Computed values

According to HSE06 on r²SCAN geometries, an O atom (of a hydroxyl; neighbours Ga at 1.92 Å (which has 4 O), Zn at 2.16 Å (5 O); H at 0.975 Å; 0.97 Å from the defect) at interstitial H (charge +1; as a hydroxyl; nearest metals Ga at 2.3 Å, Zn at 2.4 Å, Zn at 2.6 Å, In at 2.8 Å and In at 2.8 Å) in amorphous InGaZnO4 (a-InGaZnO4) (remark: such values missed their lab check; a learned potential made the glass; includes a lasting rearrangement of the glass) has a C_Q (e²qQ/h) of ¹⁷O of -5.44 MHz and an electric field gradient asymmetry parameter of 0.67.